Computed values

Q: What does HSE06 hybrid DFT give for AgCuGeSe$_{3}$ (010) (space group Cc) (12.1 Å film) (remark: doubtful: it includes the strain energy of another functional's geometry)?
A: The γ$_{surf}$ is 0.28 J/m².

Task: estimate the HSEsol result for Ca$_{5}$Ag$_{4}$Zn (101) (space group P4/mmm) (14.3 Å film).
Answer: near-Fermi-level density of states (DOS, window half-width ≈ 0.2 eV) 0.560 states/eV per atom

Q: What does MVS give for rocksalt cobalt(II) oxide?
A: The net magnetic moment μ is 1.50 μB/atom.

Q: What does HSE06 hybrid DFT give for neutral Cu on the Y site (CuY) in Y$_{2}$CuZnAs$_{2}$O$_{2}$ (space group P-4m2) (32-atom cell, from the pure elements) (remark: doubtful: it includes the strain energy of another functional's geometry)?
A: The formation energy is 8.28 eV.